First-principles data

Compound & Space group & System & Functional & Result & experiment \\
\hline
TaNi3 & Pmmn & - & PBE & average DOS within approximately ±0.2 eV of the Fermi level 0.631 states/eV per atom & - \\
Si$_3$CGe$_2$ & P3m1 & (11-20) face, 5.5 Å film & SevenNet-l3i5 (machine-learned potential) & surface energy γ 0.52 J/m2 & - \\
zirconium & - & (0001) slab, about 13 Å thick, with Sc for the outermost Zr & PBEsol & work function Φ 3.89 eV & - \\
chalcopyrite silver gallium sulfide & I-42d & (110) face, 8.2 Å film & PBE0@PBE & ionisation energy 7.21 eV & - \\
Fe4Ni & Fmmm & (010) surface, 5.9 Å film & PBEsol & surface energy γ 2.68 J/m2 & - \\
Na$_2$LiRh$_3$O$_6$ & C2/m & - & HSE03 & computed width of the largest electronic gap close to E$_F$ 3.021 eV; computed energy gap between occupied and unoccupied states 3.021 eV & - \\
silica & I-4 & (110) face, 12.5 Å film & SevenNet-l3i5 (machine-learned potential) & surface energy γ 1.60 J/m2 & SiO2 (amorphous): mean surface energy = 0.259 J/m² (296 K, surface enthalpy, dried precipitated silica gel, heat of solution calorimetry) \\
Pt$_3$Ni$_5$Si$_8$ & Cm & - & LDA & average DOS within approximately ±0.4 eV of the Fermi level 0.312 states/eV per atom & - \\